DFT results

## a-InGaZnO4 cooled at a rate of 270 × 10¹² K/s, hydroxyl's O at interstitial H (charge +1)
HSE06 on r2SCAN geometries results
remark: such values missed their lab check; a learned potential made the glass; some sites include a lasting rearrangement of the glass
size of the quadrupole coupling C_Q of ¹⁷O (mean over the 6 sites where it's bonded to 1 In, 1 Ga and 1 Zn): 5.16 MHz
¹⁷O NMR quadrupolar coupling magnitude abs(C_Q), averaged over the 5 sites with 1 O–In and 2 O–Zn bonds each: 5.38 MHz

## amorphous oxide with a metal composition of In:Ga:Zn = 1:3:6, O atom (of those within 4 Å) whose 1s level changes most at an O vacancy holding one H (charge -1; with two electrons trapped on metals)
HSE06 on r2SCAN geometries results
remark: such values missed their lab check; a learned potential made the glass; some sites may ionize in a larger cell; some sites aren't minima in HSE06; some sites include a lasting rearrangement of the glass; most sites are probably less stable than at charge +1
¹⁷O NMR quadrupolar coupling magnitude abs(C_Q), averaged over 12 sites: 3.35 MHz
smallest absolute ¹⁷O quadrupole coupling constant C_Q among 12 sites: 1.10 MHz
greatest magnitude of C_Q = e²qQ/h for ¹⁷O among 12 sites: 5.68 MHz
standard deviation (1σ) of the magnitude of the ¹⁷O quadrupolar coupling constant C_Q over 12 sites: 1.67 MHz

## amorphous In-Ga-Zn oxide (In:Ga:Zn = 1:3:2), O atom (of those within 4 Å) whose 1s level changes most at an O vacancy (charge 0)
LAK on r2SCAN geometries results
remark: such values missed their lab check; a learned potential made the glass
¹⁷O NMR quadrupolar coupling magnitude abs(C_Q), averaged over the 3 sites with 1 O–In and 2 O–Ga bonds each: 5.54 MHz
size of the quadrupole coupling C_Q of ¹⁷O (mean over the 3 sites where it's bonded to 1 In, 2 Ga and 1 Zn): 2.38 MHz

## amorphous ternary oxide containing indium and zinc in a mole ratio of 1 to 1, O atom (of those within 4 Å) whose 1s level changes most at an O vacancy (charge 0)
DFT-r2SCAN results
remark: such values missed their lab check; a learned potential made the glass; some sites may ionize in a larger cell; some sites aren't minima in HSE06; some sites include a lasting rearrangement of the glass
¹⁷O NMR quadrupolar coupling magnitude abs(C_Q), averaged over 15 sites: 2.52 MHz
smallest absolute ¹⁷O quadrupole coupling constant C_Q among 15 sites: 1.14 MHz
greatest magnitude of C_Q = e²qQ/h for ¹⁷O among 15 sites: 3.59 MHz
standard deviation (1σ) of the magnitude of the ¹⁷O quadrupolar coupling constant C_Q over 15 sites: 0.75 MHz
¹⁷O NMR quadrupolar coupling magnitude abs(C_Q), averaged over the 5 sites with 2 O–In and 2 O–Zn bonds each: 2.78 MHz
¹⁷O NMR quadrupolar coupling magnitude abs(C_Q), averaged over the 5 sites with 1 O–In and 3 O–Zn bonds each: 2.01 MHz

## amorphous ternary oxide containing gallium and zinc in a mole ratio of 2 to 1, O atom (of those within 4 Å) whose 1s level changes most at an O vacancy holding one H (charge +1)
DFT-r2SCAN results
remark: such values missed their lab check; a learned potential made the glass; some sites include a lasting rearrangement of the glass
¹⁷O NMR quadrupolar coupling magnitude abs(C_Q), averaged over 6 sites: 4.73 MHz
smallest absolute ¹⁷O quadrupole coupling constant C_Q among 6 sites: 2.45 MHz
greatest magnitude of C_Q = e²qQ/h for ¹⁷O among 6 sites: 6.46 MHz
standard deviation (1σ) of the magnitude of the ¹⁷O quadrupolar coupling constant C_Q over 6 sites: 1.65 MHz

## amorphous oxide with a metal composition of In:Ga:Zn = 4:1:1, hydroxyl's O at interstitial H (charge +1)
DFT-r2SCAN results
remark: such values missed their lab check; a learned potential made the glass; some sites aren't minima in HSE06; some sites include a lasting rearrangement of the glass
size of the quadrupole coupling C_Q of ¹⁷O (mean over the 5 sites where it's bonded to 3 In): 5.11 MHz

## amorphous oxide with a metal composition of In:Ga:Zn = 1:1:2, hydroxyl's O at interstitial H (charge +1)
DFT-r2SCAN results
remark: such values missed their lab check; a learned potential made the glass; some sites include a lasting rearrangement of the glass
¹⁷O NMR quadrupolar coupling magnitude abs(C_Q), averaged over 23 sites: 5.66 MHz
smallest absolute ¹⁷O quadrupole coupling constant C_Q among 23 sites: 2.66 MHz
greatest magnitude of C_Q = e²qQ/h for ¹⁷O among 23 sites: 7.65 MHz
standard deviation (1σ) of the magnitude of the ¹⁷O quadrupolar coupling constant C_Q over 23 sites: 1.22 MHz
¹⁷O NMR quadrupolar coupling magnitude abs(C_Q), averaged over the 4 sites with 1 O–Ga and 1 O–Zn bonds each: 6.08 MHz
¹⁷O NMR quadrupolar coupling magnitude abs(C_Q), averaged over the 5 sites with 2 O–In and 1 O–Zn bonds each: 5.28 MHz

## amorphous In-Ga-Zn oxide (In:Ga:Zn = 3:2:1), hydroxyl's O at interstitial H (charge +1)
HSE06 on r2SCAN geometries results
remark: such values missed their lab check; a learned potential made the glass; some sites include a lasting rearrangement of the glass
¹⁷O NMR quadrupolar coupling magnitude abs(C_Q), averaged over 8 sites: 5.85 MHz
smallest absolute ¹⁷O quadrupole coupling constant C_Q among 8 sites: 4.94 MHz
greatest magnitude of C_Q = e²qQ/h for ¹⁷O among 8 sites: 7.24 MHz
standard deviation (1σ) of the magnitude of the ¹⁷O quadrupolar coupling constant C_Q over 8 sites: 0.78 MHz

## amorphous oxide with a metal composition of In:Ga:Zn = 1:2:1, O atom (of those within 4 Å) whose 1s level changes most at an O vacancy holding two H (charge 0)
LAK on r2SCAN geometries results
remark: such values missed their lab check; a learned potential made the glass; some sites include a lasting rearrangement of the glass
¹⁷O NMR quadrupolar coupling magnitude abs(C_Q), averaged over 4 sites: 3.21 MHz
smallest absolute ¹⁷O quadrupole coupling constant C_Q among 4 sites: 1.79 MHz
greatest magnitude of C_Q = e²qQ/h for ¹⁷O among 4 sites: 4.78 MHz
standard deviation (1σ) of the magnitude of the ¹⁷O quadrupolar coupling constant C_Q over 4 sites: 1.26 MHz

## amorphous oxide with a metal composition of In:Ga:Zn = 2:1:1, hydroxyl's O at interstitial H (charge +1)
LAK on r2SCAN geometries results
remark: such values missed their lab check; a learned potential made the glass; some sites aren't minima in HSE06; some sites include a lasting rearrangement of the glass
size of the quadrupole coupling C_Q of ¹⁷O (mean over the 4 sites where it's bonded to 1 In, 1 Ga and 1 Zn): 4.29 MHz

## amorphous oxide with a metal composition of In:Ga:Zn = 2:3:1, hydroxyl's O at interstitial H (charge -1; with two electrons trapped on metals)
DFT-r2SCAN results
remark: such values missed their lab check; a learned potential made the glass; some sites may ionize in a larger cell; some sites include a lasting rearrangement of the glass; most sites are probably less stable than at charge +1
¹⁷O NMR quadrupolar coupling magnitude abs(C_Q), averaged over 8 sites: 5.36 MHz
smallest absolute ¹⁷O quadrupole coupling constant C_Q among 8 sites: 4.71 MHz
greatest magnitude of C_Q = e²qQ/h for ¹⁷O among 8 sites: 6.88 MHz
standard deviation (1σ) of the magnitude of the ¹⁷O quadrupolar coupling constant C_Q over 8 sites: 0.74 MHz

## amorphous ternary oxide containing indium and zinc in a mole ratio of 2 to 1, O atom (of those within 4 Å) whose 1s level changes most at an O vacancy (charge 0)
HSE06 on r2SCAN geometries results
remark: such values missed their lab check; a learned potential made the glass; some sites may ionize in a larger cell
¹⁷O NMR quadrupolar coupling magnitude abs(C_Q), averaged over 5 sites: 3.93 MHz
smallest absolute ¹⁷O quadrupole coupling constant C_Q among 5 sites: 1.66 MHz
greatest magnitude of C_Q = e²qQ/h for ¹⁷O among 5 sites: 5.98 MHz
standard deviation (1σ) of the magnitude of the ¹⁷O quadrupolar coupling constant C_Q over 5 sites: 1.85 MHz